Simulation summary

At the MS0 level, monoclinic Ag1 Al2 Cu1 O4 (space group P2/m, monoclinic) (remark: doubtful: it includes the strain energy of another functional's geometry) shows an excess enthalpy over a mechanical mixture of R-3m CuAlO2 and R-3m AgAlO2 of 14.28 meV atom⁻¹. At the vdW-DF-cx level, copper at the silver position (next to 12 Ag) in cubic Ag7 Ni1 (space group Fm-3m, cubic) (sublattice concentration 1/28) (remark: doubtful: it includes the strain energy of another functional's geometry) shows a substitution energy of 0.25 eV. At the EAM (force field) level, Pt4CuAl3 (space group Fmmm) (remark: doubtful: it relaxed to a cell whose proportions differ from the given one's by over 8%; without LO-TO splitting) shows a highest phonon wavenumber at q = 0 (without LO–TO splitting) of 309 cm-1. According to DFT-r2SCAN, a (110)-oriented film of As1 Rh1 Ti1 (roughly 8 angstroms thick, using the ordered phase's crystallographic axes, outermost arsenic atoms replaced by antimony) has a calculated VBM–CBM gap of 0.00 eV.